crystal  symmetry  case  theory  result
Ta$_5$Ru (110)  P4/mmm, no. 123  thickness t = 6.8 Å  HSEsol+SOC  average DOS within approximately ±0.2 eV of the Fermi level 0.941 states/eV per atom
Pb$_4$CdSTe$_4$  C2/m, no. 12  neutral Te$_\text{Pb}$ defect (next to 3 S and 3 Te), 30-atom simulation cell  DFT-HSE06  calculated largest E$_g$ near the Fermi energy 0.797 eV; calculated energy gap between occupied and unoccupied states 0.797 eV
Ge3Te4  -  (001) film, about 12 Å thick  DFT-r2SCAN  electron work function 4.85 eV
CrCuAl  P4/nmm, no. 129  -  SevenNet-l3i5 (machine-learned potential)  Hill-averaged shear modulus G$_H$ 34.16 GPa; isotropic Young's modulus in the Voigt–Reuss–Hill (VRH) scheme 95.26 GPa; elastic tensor component C$_{11}$ 172.3 GPa; elastic tensor component C$_{12}$ 144.5 GPa; elastic tensor component C$_{13}$ 135.1 GPa; elastic tensor component C$_{33}$ 177.2 GPa